| formula | symmetry | system | method | lowest optical phonon frequency at Γ (imaginary shown as negative) [cm⁻¹] |
|---|---|---|---|---|
| Sb2SSeTe | R3m | -1.5% biaxial strain in the (0001) plane | PBE+D3(BJ) | 49.39 |